I4/mmm NbPd3(101) on C2 BaTi2O5(10-1) by r²SCAN+rVV10 => smallest cross-interface atomic separation 1.94 Å, dipole-induced potential shift at the interface 0.92 eV
Cr(110) on Si-ended Ti3SiC2(0001) (312 MAX structure) by r²SCAN+rVV10 => interface spacing 1.83 Å
Ru2P on GaAs(001) by r2SCAN => interface energy E_int 0.94 J/m^2
Al(001) on Ta-ended TaN(10−12) (tungsten carbide structure) by r²SCAN+rVV10 => interface spacing 1.78 Å
Cl interstitial at the HfSi₂(010)/Si(001) interface, 0.42×10¹⁴ per cm² by r2SCAN (remark: another sort of site lies lower; the contact is strongly strained; an idealized interface; this method failed its lab check) => E_seg (from bulk Si) -2.65 eV, energy of segregation to the interface from within HfSi₂ -1.80 eV
V₃Pt on top of Ge(110) by r2SCAN => interface energy E_int 0.86 J/m^2
NbGe₂ on top of ZnO(10-10) by r2SCAN => interface energy E_int 0.86 J/m^2
Pt substituting for Co at the CoSi₂(001)/Si₀.₅Ge₀.₅(001) interface, 1.62×10¹⁴ per cm² by HSE06 (remark: an idealized interface; the same calculation in r2SCAN failed its lab check) => n-type SBH 0.44 eV, hole Schottky barrier height 0.49 eV